According to DFT-PBEsol, ZnInAlTe4 (I-4, #82) has a heat of formation of -0.4 eV per atom.

According to DFT-PBEsol, TiTe3 (titanium tritelluride) (P4/mmm, #123) (on the lattice of SnTe3) (remark: doubtful) has a mean magnitude of the group velocity on the Fermi surface of 3.831 10⁵ m/s.

According to DFT-HSE06, Ba2GaNbO6 (P4/mmm) (-2.4% uniaxial strain along [100]) has a theoretical bandgap of 2.1 eV.

According to DFT-HSE06, AgNi2VS4 (P-42m) has a largest atomic spin magnetic moment of 0.904 μ_B.